LAK predicts that the point defect V$_\text{Co}$ (q = 0) in inverse Heusler Mn$_2$CoSi (32-atom cell) has a density of electronic states g(E) within roughly 0.4 eV on either side of the Fermi level of 0.734 states/eV per atom, a net magnetic moment of the simulation cell (spin only) of 62.99 Bohr magnetons and a max. atomic spin moment m$_s$ of 3.489 Bohr magnetons.
DFT (PBEsol) gives orthorhombic TiSi (Cmmm) a density of electronic states g(E) within roughly 0.2 eV on either side of the Fermi level of 0.544 states/eV per atom.
DFT (r2SCAN) predicts that tetragonal Hg$_2$ZnCdTe$_4$ (I$\bar{4}$2m) has a reciprocal of the direction-averaged inverse hole effective mass of 0.083 m₀ and an excess enthalpy over a mechanical mixture of P$\bar{4}$m2 HgZnTe$_2$ and P$\bar{4}$m2 HgCdTe$_2$ of -1.799 meV/atom.
DFT (PBE) predicts that the point defect N$_\text{O}$ in double perovskite Ba$_2$CaOsO$_6$ (16.7% N) has a unit cell dimension a of 8.476 angstrom, an average distance from the impurity site to its closest neighbour of 1.752 angstrom and a volumetric strain based on volume per atom of 1.235 %.
DFT (PBE) gives the (010) surface of Hf3ZrO8 (Immm) (10.3 Å film) a mean NN distance of 2.026 angstrom, a slab thickness between the outermost nuclei of 9.492 angstrom and a closest atom–atom distance of 1.973 angstrom.
DFT (r2SCAN) gives the tetragonal Nb$_2$TaCN$_2$(110) surface (I4mm) (4.4 Å film) a mean NN distance of 2.141 angstrom, a slab thickness between the outermost nuclei of 2.681 angstrom and a closest atom–atom distance of 2.096 angstrom.
PW91 predicts that InGaS3 (R3c) has a formation energy of -0.50 eV per atom.
DFT (PBE) gives the monoclinic Sn$_2$Si$_2$Ge$_3$C(010) surface (Cm) (5.8 Å film) a mean NN distance of 2.238 angstrom, a slab thickness between the outermost nuclei of 4.887 angstrom and a closest atom–atom distance of 1.835 angstrom.